{"formula": "YIr", "sg": "P63/mmc", "xc": "GGA-PBEsol", "resistivity times mean free path, ρλ (along c) [10⁻¹⁶ Ω m²]": 5.858, "Poisson's ratio (Hill average)": 0.349, "longitudinal speed of sound in a polycrystal [km/s]": 4.034, "transverse speed of sound in a polycrystal [km/s]": 1.943, "elastic Debye temperature [K]": 231.1}
{"formula": "PtPd₅", "sg": "P6̄m2", "xc": "LDA (VWN)", "theoretical band gap [eV]": 0.0}
{"formula": "Na₃H₂F", "sg": "Immm", "xc": "PET-MAD-S 1.6 (machine-learned potential)", "bulk modulus [GPa]": 28}
{"formula": "YZrAg₄", "sg": "Cmmm", "xc": "r²SCAN", "volume [Å³ per atom]": 20}
{"formula": "TeSe₃O₈", "sg": "Ama2", "case": "-3% strain along [010], no Poisson relaxation", "xc": "PET-OMat-S+D3(BJ) (machine-learned potential)", "energy relative to the unstrained cell [meV/atom]": 1.734, "uniaxial stress, positive in tension [GPa]": -1.276}
{"formula": "arsenic(III) oxychloride (AsOCl)", "sg": "P4/nmm", "case": "constrained to the SbOCl lattice", "xc": "RS-DDH", "theoretical smallest direct gap [eV]": 2.559}
{"formula": "RuCuAl₄", "sg": "P3m1", "xc": "r²SCAN", "volume [Å³ per atom]": 15}
{"formula": "Zr₂Ta₂AgAu", "sg": "P4mm", "xc": "r2SCAN+SOC", "theoretical band gap [eV]": 0.0}
{"formula": "ordered Ba₀.₅Sr₀.₅Si₂", "sg": "F4̄3m", "xc": "HSE", "mean electron mass [electron masses]": 0.18}
{"formula": "YHfZr₂", "sg": "Cmmm", "xc": "PET-MAD-S 1.6 (machine-learned potential)", "energy of formation [eV per atom]": 0.1}
{"formula": "CsK3Cl4", "sg": "Cmmm", "xc": "GGA-PBEsol", "volume [Å³ per atom]": 33}
{"formula": "ordered Ca₃Si₀.₅Ge₀.₅O", "sg": "Imm2", "xc": "r²SCAN", "hole mass (harmonic mean over directions) [m_e]": 0.097, "highest zone-centre vibration of the computed cell [cm⁻¹]": 391.3, "energy of mixing from Ca3SiO and Ca3GeO in the Imma structure [meV/atom]": 0.018}